Computed values

a-InGaZnO4 at a low density of 4.75 g/cm³, O atom (neighbours Ga at 1.83 Å (which has 4 O), Zn at 1.94 Å (4 O), In at 2.06 Å (4 O); 2.85 Å from the defect) at an O vacancy (charge +1; the missing O was bonded to 1 In, 1 Ga and 1 Zn; nearest metals In at 1.7 Å, Zn at 1.9 Å, Ga at 2.7 Å, Zn at 2.9 Å and Zn at 3.6 Å) / HSE06 on r2SCAN geometries (remark: not checked against measurements; a learned potential made the glass; this form is never the stable one in HSE06) / isotropic hyperfine interaction constant of the ¹⁷O nucleus -46.7 MHz / ¹⁷O hyperfine principal value (smallest in magnitude) -38.8 MHz / principal ¹⁷O hyperfine coupling constant of intermediate magnitude -38.9 MHz / largest-magnitude principal value of the ¹⁷O hyperfine tensor -62.5 MHz